First-principles data

When ordered Ta₀.₅Nb₀.₅N (Cm) is calculated with r2SCAN meta-GGA, the formation energy from the elements is -0.9 eV/atom.
When CuTa₅ (P4/mmm) is calculated with HSE06 hybrid DFT, the formation energy from the elements is 0.1 eV/atom.
When AgAu₃Bi₂In₃ (C222₁) is calculated with SevenNet-0 (machine-learned potential), the formation energy from the elements is -0.1 eV/atom.
We ran DFT (PBEsol) on BaLuCuS3 (Cmcm) and found that its formation energy from the elements is -1.8 eV/atom.
When AgFe₈ (I4/mmm) is calculated with SevenNet-l3i5 (machine-learned potential), the formation energy from the elements is 0.1 eV/atom.
When BaOsFeO6 (P-31m) is calculated with DFT (PBEsol), the formation energy from the elements is -1.6 eV/atom.
We ran PET-OMAD-S (machine-learned potential) on MgPb₂SSe₂ (I4mm) and found that its formation energy from the elements is -0.7 eV/atom.
We ran PET-MAD-S 1.6 (machine-learned potential) on CuKSe (P6₃/mmc) and found that its formation energy from the elements is -0.8 eV/atom.
When Ru₂Te (P6₃/mmc) is calculated with DFT (PBEsol), the formation energy from the elements is 0.4 eV/atom.
When Hf2WS4Se2 (Cm) is calculated with rev-vdW-DF2, the formation energy from the elements is -1.2 eV/atom.
We ran DFT (PBEsol) on CLu₆N₂ (C2/m) and found that its formation energy from the elements is -1.0 eV/atom.
When Au₅BaMg₅Sr (Pmmm) is calculated with PET-OMat-S (machine-learned potential), the formation energy from the elements is -0.6 eV/atom.